{"formula": "C2/m AlWO₄ (20-1)/I-42d CuInSe₂ (101)", "xc": "r2SCAN+rVV10 with HSE06 band edges", "valence offset (film less substrate) [eV]": -1.45, "conduction offset (film less substrate) [eV]": 0.140}
{"formula": "Fd-3m C (110)/P3₁21 GeO₂ (10-11)", "xc": "r2SCAN+rVV10 with HSE06 band edges", "valence offset (film less substrate) [eV]": 0.890, "conduction offset (film less substrate) [eV]": 0.763}
{"formula": "R-3c GaF₃ (01-12)/Pnma Sr₃SiO (010), fit 3", "xc": "r2SCAN+rVV10 with HSE06 band edges", "valence offset (film less substrate) [eV]": -5.92, "conduction offset (film less substrate) [eV]": 1.16}
{"formula": "Fm-3m K₂SiF₆ (111)/P6₃/mmc InGaO₃ (0001)", "xc": "r2SCAN+rVV10 with HSE06 band edges", "valence offset (film less substrate) [eV]": -2.01, "conduction offset (film less substrate) [eV]": 4.90}
{"formula": "Fm-3m PbSe(100) on Fm-3m SnTe(100)", "xc": "r2SCAN+rVV10 with HSE06 band edges", "valence offset (film less substrate) [eV]": -0.772, "conduction offset (film less substrate) [eV]": -0.716}
{"formula": "I-42d AgInTe₂ (110)/P6₃/mmc MoTe₂ (0001)", "xc": "r2SCAN+rVV10 with HSE06 band edges", "valence offset (film less substrate) [eV]": -0.107, "conduction offset (film less substrate) [eV]": -0.519}
{"formula": "Cmc2₁ Ca₃Ti₂O₇ (100)/P6₃mc ZnO (11-20)", "xc": "r2SCAN+rVV10 with HSE06 band edges", "valence offset (film less substrate) [eV]": -0.954, "conduction offset (film less substrate) [eV]": 0.557}
{"formula": "Pm-3m BaSnO₃ (110)/R3c BiFeO₃ (11-20)", "xc": "r2SCAN+rVV10 with HSE06 band edges", "valence offset (film less substrate) [eV]": -1.06, "conduction offset (film less substrate) [eV]": -1.86}
{"formula": "Ia-3 Mg3P2(100) on Fd-3m Si(100), fit 2", "xc": "r2SCAN+rVV10 with HSE06 band edges", "valence offset (film less substrate) [eV]": -0.986, "conduction offset (film less substrate) [eV]": 0.129}
{"formula": "F-43m ScAuSn (110)/R-3m RbLuO₂ (10-11)", "xc": "r2SCAN+rVV10 with HSE06 band edges", "valence offset (film less substrate) [eV]": 3.85, "conduction offset (film less substrate) [eV]": -1.16}
{"formula": "Fm-3m YN (100)/P4₂/nmc ZrO₂ (001), fit 3", "xc": "r2SCAN+rVV10 with HSE06 band edges", "valence offset (film less substrate) [eV]": 2.54, "conduction offset (film less substrate) [eV]": -2.09}
{"formula": "F-43m CdS (110)/R-3m RbLaS₂ (10-14)", "xc": "r2SCAN+rVV10 with HSE06 band edges", "valence offset (film less substrate) [eV]": 0.336, "conduction offset (film less substrate) [eV]": -0.982}